{"formula": "Ba2LaO6Ta", "sg": "C2/m", "case": "O-site F, Wyckoff 4i, x = 0.27, y = 0, z = 0.2, growth conditions giving the defect its lowest formation energy", "xc": "r2SCAN with HSE06 band edges", "remark": "further charges may be stable", "formation energy (charge +1, Fermi level at VBM) [eV]": -3.38, "formation energy (charge 0, Fermi level at VBM) [eV]": 1.46, "formation energy (charge -1, Fermi level at VBM) [eV]": 7.13}
{"formula": "Ba4O10Sn3", "sg": "I4/mmm", "case": "O vacancy defect, 4e position (0, 0, 0.07), grown under conditions most conducive to this defect", "xc": "r2SCAN with HSE06 band edges", "formation energy (charge +2, Fermi level at VBM) [eV]": -3.84}
{"formula": "delafossite CuGaO2", "sg": "R-3m", "case": "Cu vacancy, in the growth that favours it most", "xc": "r2SCAN with HSE06 band edges", "remark": "further charges may be stable", "formation energy (charge -1, Fermi level at VBM) [eV]": 1.91}
{"formula": "α-Mg3N2", "case": "Mg-site Pm, under the most favorable growth conditions for the defect", "xc": "r2SCAN with HSE06 band edges", "formation energy (charge +1, Fermi level at VBM) [eV]": -0.58, "formation energy (charge 0, Fermi level at VBM) [eV]": 2.14}
{"formula": "CuH3Na2", "sg": "Cmce", "case": "Cu vacancy defect, at the chemical potentials of the host's decomposition phases", "xc": "r2SCAN with HSE06 band edges", "remark": "further charges may be stable", "formation energy (charge -1, Fermi level at VBM) [eV]": 2.57}
{"formula": "CuErS2", "sg": "Pnma", "case": "S-site F, growth environment most conducive to this defect, lattice site 4c (0.3, 0.25, 0.26)", "xc": "r2SCAN with HSE06 band edges", "formation energy (charge +1, Fermi level at VBM) [eV]": 0.24, "formation energy (charge 0, Fermi level at VBM) [eV]": 2.76, "formation energy (charge -1, Fermi level at VBM) [eV]": 4.89}
{"formula": "Ba2O3Zn", "sg": "C2/c", "case": "Zn-site Cr, under the most favorable growth conditions for the defect", "xc": "r2SCAN with HSE06 band edges", "formation energy (charge -2, Fermi level at VBM) [eV]": 9.24}
{"formula": "CaMg2N2", "sg": "P-3m1", "case": "native Mg interstitial, under the most favorable growth conditions for the defect", "xc": "r2SCAN with HSE06 band edges", "remark": "further charges may be stable", "formation energy (charge +2, Fermi level at VBM) [eV]": -0.63, "formation energy (charge +1, Fermi level at VBM) [eV]": 2.57, "formation energy (charge 0, Fermi level at VBM) [eV]": 5.81}